DFT results

## ruthenium metal (Ru) (P6_3/mmc, #194), (6-1-50)-oriented surface, unreconstructed, terrace ending in a close pair of planes, vicinal to (10-10), lowest-energy edge termination in PBEsol, whose least coordinated atom is Ru with 7 neighbours
GGA-PBEsol results
remark: not checked against measurements
work function Φ: 4.76 eV
measured: Ru (hcp, P63/mmc): work function 4.8 eV (polycrystal)